[PBE+U] Ni2Ti2O7 (space group C2/m): computed Eg sampled on the k-grid (possibly larger than the full-zone gap, set to 0 when less than 0.1 eV) = 1.33 eV